Computed values

1. Ni4AuGa3 (P4/mmm): r²SCAN unscreened intraband plasma energy 5.30 eV, smallest principal value of unscreened ħω_p 5.24 eV, lowest plasmon excitation energy 15.00 eV, quasi-static Q_LSPR (−ε_1/ε_2) at 633 nm 0.31, solar absorptivity of the opaque material 39 %, visible light transmission (VLT) through a 10 nm film 33 %
2. SmMn2Ge2 (I4/mmm): r²SCAN (remark: 4f moments left out) relative change in magnetic moment per unit volumetric strain, (dM/M)/(dV/V) 0.64, bulk modulus B 84.0 GPa
3. BaLaAlO4 (P2_1/m): r²SCAN electron effective mass along the c axis 0.68 m0, electron effective mass along b 1.2 m0, effective mass of electrons normal to the (100) plane 9.9 m0
4. Sc2Rh3Si5 (C2/c): r²SCAN V_zz(Sc) -1.14 ×10²¹ V/m², EFG asymmetry parameter η at the Sc site 0.28, abs(C_Q) for Sc 6.05 MHz, maximum scandium nuclear quadrupole resonance (NQR) frequency 1.29 MHz
5. LaNi3AuGa (P2/m): r²SCAN electronic density of states N(E_F) with SO coupling 0.62 per eV per atom
6. TaRu2Te6 (C2/m): r²SCAN+rVV10 abs(C_Q) for Ta 1415 MHz, maximum tantalum nuclear quadrupole resonance (NQR) frequency 299 MHz
7. AgCrZrS4 (P2/m): r²SCAN shifted to the HSE06 gap refractive index (589 nm, nearly ⊥ ab plane) 3.43, 589 nm refractive index along an indicatrix axis inclined at 4° to a 3.84, b-axis refractive index at 589 nm 3.86
8. ZrVO2Cl2 (Pmm2): r²SCAN+U+rVV10 effective mass of holes in the b direction 9.3 m0